Simulation summary

NbMoCN (space group R3m), at 2.5 GPa / r2SCAN meta-GGA / ΔV/V -0.834 %
CuBiSeO (space group P4/nmm), at 12 GPa / DFT (PBEsol) / ΔV/V -10.14 %
BaBi2ZrO6 (space group R-3), at 4.5 GPa / r2SCAN meta-GGA / ΔV/V -6.058 %
hexagonal CdTe, at 8 GPa / r2SCAN meta-GGA / ΔV/V -13.27 %
SnGe (space group P$\bar{3}$m1), at 2 GPa / r2SCAN meta-GGA / ΔV/V -3.644 %
Zn$_2$MgO$_3$ (space group I$\bar{4}$m2), at 5 GPa / r2SCAN meta-GGA / ΔV/V -3.212 %
SnTaBa$_2$O$_6$ (space group P4/mmm), at 16 GPa / r2SCAN meta-GGA / ΔV/V -10.35 %
SnGe$_4$C (space group I$\bar{4}$m2), at 2 GPa / r2SCAN meta-GGA / ΔV/V -2.369 %